Calculated properties

According to HSE06, rock-salt LaAs in Fm-3m has a calculated E_g of 0.00 eV.

According to Ziman's formula (on r²SCAN's electron-phonon coupling, with PBEsol's spin-orbit correction), Cu2LuPd2 in Cmmm (spin-orbit: if heavy) has a d ln ρ_e-ph/dT at T = 300 K (r2SCAN, SOC-corrected where applicable) of 0.350 % per K.

According to r2SCAN, the (0001) face of BiInSe4Tl2 in R-3m has a surface energy per unit area of 0.21 J/m^2.

At the r2SCAN level, CdPd15Pt18Se30 in P-43m shows a formation energy from the elements of -0.32 eV per atom.